First-principles data

According to DFT (r2SCAN), a Ga atom (bonded to 4 O; 3.17 Å from the defect) at interstitial H (charge -1; as H on metal; nearest metals In at 1.9 Å, In at 1.9 Å, Ga at 3.2 Å, Ga at 3.2 Å and Zn at 3.3 Å) in low-density amorphous InGaZnO4 (4.75 g/cm³) (remark: such values missed their lab check; a learned potential made the glass; usually not the lowest form at this charge; includes a lasting rearrangement of the glass) has a nuclear quadrupole coupling constant C_Q of ⁷¹Ga of -12.7 MHz and an asymmetry parameter η of the electric field gradient tensor of 0.10.